First-principles data

Within r²SCAN+rVV10, the reaction [C6H5FN]* + HfCl4 → Cl* + [C6H5FN]HfCl3 at a full inhibitor layer of FC6H4NH2 (bound by FC6H4NH2 + OH* → C6H5NF* + H2O; 3.3 per nm²), less one molecule per cell, on amorphous HfO2 with 6.7×10¹⁴ OH/cm² (in-plane cell area 1.19 nm²) (remark: not checked against measurements; in the adsorbed product the ligand only bridges to the surface; one patch of a glass that a learned potential made) is found to have a ΔEr for forming the adsorbed products from the non-interacting reactants of -1.55 eV.
The reaction [CHO2]* + Mo(CO)6 → [CHO2]Mo(CO)5* + CO at a full inhibitor layer of HCOOH (bound by HCOOH → CHO2* + ½ H2; 5.6 per nm²) on clean (100) surface of TiN (in-plane cell area 1.78 nm²) was studied in optB88-vdW//r²SCAN+rVV10 (remark: not checked against measurements), where its ΔEr for forming the adsorbed products from the non-interacting reactants equals 0.68 eV and its reaction energy including product desorption, relative to the separated reactants equals 0.95 eV.
The reaction Ru(EtCp)2 → C14H17Ru* + H* (by C-H scission; Ru(EtCp)2 = bis(ethylcyclopentadienyl)ruthenium) at a full inhibitor layer of pinacolborane (bound by HBpin → BC6H12O2* + ½ H2; 2.5 per nm²), less one molecule per cell, on bare (0001) face of ruthenium (in-plane cell area 1.57 nm²) was studied in optB88-vdW//r²SCAN+rVV10 (remark: not checked against measurements; a spectator ligand has slipped on or left its metal), where its ΔEr for forming the adsorbed products from the non-interacting reactants equals -1.00 eV.
Within r²SCAN+rVV10, the reaction Hf(NMe2)4 → C8H23HfN4* + H* (by C-H scission; Hf(NMe2)4 = tetrakis(dimethylamido)hafnium) at a full inhibitor layer of butanoic acid (bound by nPrCOOH → C4H7O2* + ½ H2; 6.1 per nm²), less one molecule per cell, on bare Cu(111) (1.48 nm² cell) (remark: not checked against measurements; a product has no bond to the surface, and might desorb; the inhibitors move aside, over an unknown barrier) is found to have a ΔEr for forming the adsorbed products from the non-interacting reactants of 0.60 eV.
Within r²SCAN+rVV10, the reaction [C4H7O]* + MoF6 → F* + [C4H7O]MoF5* at a full inhibitor layer of butanal (bound by butanal → C4H7O* + ½ H2; 5.9 per nm²), less one molecule per cell, on bare (110) face of molybdenum (in-plane cell area 1.54 nm²) (remark: not checked against measurements) is found to have a ΔEr for forming the adsorbed products from the non-interacting reactants of -1.76 eV.
Within ωB97M-V//r²SCAN+rVV10, the reaction [C4H12NSi]* + RuCpEt(CO)2 → [C4H12NSi]Ru(C5H5)Et(CO)* + CO (RuCpEt(CO)2 = dicarbonyl(cyclopentadienyl)(ethyl)ruthenium) at a full inhibitor layer of bis(dimethylamino)dimethylsilane (bound by SiMe2(NMe2)2 + H* → SiC4H12N* + C2H7N; 2.1 per nm²), less one molecule per cell, on amorphous SiO2 with 4.1×10¹⁴ OH/cm² (in-plane cell area 1.45 nm²) (remark: not checked against measurements; one patch of a glass that a learned potential made; the reference layer relaxed to a lower form; the slab has a lower form) is found to have a ΔEr for forming the adsorbed products from the non-interacting reactants of 0.56 eV and a reaction energy including product desorption, relative to the separated reactants of 0.78 eV.
The reaction [C4H9S]* + HfCl4 → Cl* + [C4H9S]HfCl3 at a full inhibitor layer of butanethiol (bound by BuSH → C4H9S* + H*; 3.6 per nm²) on bare CoSi2(111), ending in a Si-Co-Si trilayer (1.10 nm² cell) was studied in optB88-vdW//r²SCAN+rVV10 (remark: not checked against measurements), where its reaction energy including product desorption, relative to the separated reactants equals 0.78 eV.
The reaction [C6H5N]H* + SiH3(NSi2H6) → [C6H5N]SiH3* + disilazane at a full inhibitor layer of aniline (bound by aniline → C6H6N* + ½ H2; 2.7 per nm²) on bare (110) face of tungsten (in-plane cell area 1.48 nm²) was studied in rev-vdW-DF2//r²SCAN+rVV10 (remark: not checked against measurements; other bonds change too), where its ΔEr for forming the adsorbed products from the non-interacting reactants equals -1.30 eV and its reaction energy including product desorption, relative to the separated reactants equals -0.72 eV.
The reaction Si-H* + SnCl4 → Si-SnCl3* + HCl on H-terminated Si(100)-(2×1), one H per surface dimer atom (in-plane cell area 1.18 nm²) was studied in rev-vdW-DF2//r²SCAN+rVV10 (remark: not checked against measurements), where its ΔEr for forming the adsorbed products from the non-interacting reactants equals -0.64 eV and its energy of desorption of the volatile product equals 0.25 eV.
Within r²SCAN+rVV10, the reaction Ru(cymene)* + H2 → Ru(H2)* + cymene on amorphous MoO3 with 4.1 OH per nm² (a model of molybdenum's native oxide), carrying the product of Ru(cymene)(chd) → Ru(cymene)* + chd (in-plane cell area 1.46 nm²) (remark: not checked against measurements; a structure isn't fully relaxed; its electronic state is in doubt; one patch of a glass that a learned potential made; the precursor's own reaction is doubtful) is found to have a reaction energy including product desorption, relative to the separated reactants of 1.54 eV.